Calculations on ZrTi3C2 (space group P-3m1) with DFT (r2SCAN) yield an average interband ε₂ between 800 and 2500 nm of 28.
Calculations on Sc4AlN2S (space group #187) with DFT (r2SCAN) yield an average interband ε₂ between 800 and 2500 nm of 15.
Calculations on intermetallic Y3Rh4 (space group #148) with DFT (r2SCAN) yield an average interband ε₂ between 800 and 2500 nm of 42.
Calculations on MgZrPd2Cu2Al2 (space group #115) with DFT (r2SCAN) yield an average interband ε₂ between 800 and 2500 nm of 35.
Calculations on BaNiZn2Ga (space group P4/mmm) with DFT (r2SCAN) yield an average interband ε₂ between 800 and 2500 nm of 13.
Calculations on intermetallic ScPtIn (space group #62) with DFT (r2SCAN) yield an average interband ε₂ between 800 and 2500 nm of 37.
Calculations on intermetallic Hf3Pd12Au (space group #123) with DFT (r2SCAN) yield an average interband ε₂ between 800 and 2500 nm of 19.
Calculations on intermetallic Sc2Co2Sn (space group #71) with DFT (r2SCAN) yield an average interband ε₂ between 800 and 2500 nm of 32.
Calculations on intermetallic Ta6Ru5Pd (space group #71) with DFT (r2SCAN) yield an average interband ε₂ between 800 and 2500 nm of 41.
Calculations on Ca2SnGe (space group Amm2) with DFT (r2SCAN) yield an average interband ε₂ between 800 and 2500 nm of 5.2.
Calculations on the scandium selenide Sc2Se (space group #194) with DFT (r2SCAN) yield an average interband ε₂ between 800 and 2500 nm of 13.
Calculations on intermetallic Hf3Rh5 (space group #65) with DFT (r2SCAN) yield an average interband ε₂ between 800 and 2500 nm of 38.
Calculations on Co2GeP (space group #14) with DFT (r2SCAN) yield an average interband ε₂ between 800 and 2500 nm of 22.
Calculations on the lanthanum tin nitride La3SnN (space group #194) with r2SCAN+rVV10 yield an average interband ε₂ between 800 and 2500 nm of 23.
With DFT (r2SCAN), we obtain for the hafnium niobium nickel germanide HfNbNiGe2 (space group #12) an average interband ε₂ between 800 and 2500 nm of 30.
Calculations on Pd7GeSb2 (space group #139) with DFT (r2SCAN) yield an average interband ε₂ between 800 and 2500 nm of 57.